Simulation summary

| formula | symmetry | functional | remark | elastic Debye temperature [K] | measured |
|---|---|---|---|---|---|
| InAs | Immm | r²SCAN | - | 254.6 | InAs (F-43m): Debye temperature = 249 K (bulk value) |
| InBPAs | R3m | PBE+D3(BJ) | - | 374.9 | - |
| Li$_{2}$TaAsO$_{6}$ | R3 | GGA-PBE | - | 654.7 | - |
| CuCNSe | R3m | GGA-PBEsol | - | 253.3 | - |
| LiCr$_{3}$O$_{8}$ | Pnnm | GGA-PBEsol | not the ground state | 510.8 | - |
| Li$_{6}$SbBi | R$\bar{3}$m | GGA-PBEsol | - | 305.3 | - |
| In$_{2}$AlSbAs$_{2}$ | Cm | PET-OMAD-S (machine-learned potential) | - | 240.0 | - |
| In$_{3}$SbP$_{2}$ | Cc | MACE-MPA-0+D3(BJ) (machine-learned potential) | - | 230.6 | - |
| ZrAlPb$_{2}$ | Pmma | PET-OMat-S (machine-learned potential) | - | 123.6 | - |
| In$_{2}$Ga$_{3}$As$_{5}$ | C2 | SevenNet-l3i5 (machine-learned potential) | - | 254.4 | - |
| WN | P63mc | GGA-PBE | - | 333.5 | - |
| TaN | P-6m2 | PET-OMat-S (machine-learned potential) | - | 570.3 | - |
| InGaPSb | Pmm2 | PBE+D3(BJ) | - | 263.6 | - |
| Sr$_{2}$SnPbO$_{6}$ | P4mm | SevenNet-0 (machine-learned potential) | - | 381.6 | - |
| ScAlO3 | Pm-3m | rigid-ion Morse (force field) | - | 805.3 | - |
| SnCuPF | P4/mmm | GGA-PBE | - | 324.0 | - |
| CuAu-ordered InGaP$_{2}$ | - | GGA-PBEsol | - | 350.5 | - |
| zinc-blende CdTe | - | PET-MAD-S 1.6 (machine-learned potential) | - | 130.9 | Debye temperature = 164 K (from elastic constants) |
| Ba2FeSnO6 | Fm-3m | PET-OMat-S (machine-learned potential) | - | 425.8 | - |
| Zn2SeTe | Pmmm | GGA-PBE | - | 271.3 | - |
| Na$_{2}$HCl | R$\bar{3}$m | GGA-PBE | - | 325.5 | - |
| ZrHfN$_{2}$ | P4/mmm | GGA-PBEsol | - | 576.0 | - |
| hcp Ti | - | MEAM (force field) | - | 387.8 | Debye temperature = 420 K (low-temperature value) |
| Si$_{2}$CO$_{6}$ | C2 | GGA-PBEsol | - | 697.7 | - |